Computed values

At the PBEsol level, orthorhombic N2TiWZr2 [Amm2, No. 38] shows a theoretical bandgap energy of 0.00 eV.

According to r2SCAN+D3(BJ), trigonal Hf2Se2Te4Zr [P3m1, No. 156] (uniaxial strain ε = +0.8% along [11-20]) has a theoretical bandgap energy of 0.00 eV.